Simulation summary

Calculations on SnGe3Te4 (R3m, no. 160) with PET-OMAD-S (machine-learned potential) yield a ΔE_f of -0.13 eV atom⁻¹.
Calculations on SnF2 (Fm-3m, no. 225) with PET-MAD-S 1.6 (machine-learned potential) yield a longitudinal wave velocity of the polycrystalline aggregate of 4.571 km s⁻¹, a S-wave velocity of the polycrystalline material of 2.018 km s⁻¹ and a Debye temperature derived from elastic moduli of 267.3 K. Experiment gives SnF2 (monoclinic, C2/c) a Debye temperature of 198.4 K (single crystal, 293 K, from elastic constants, from Hill average velocities).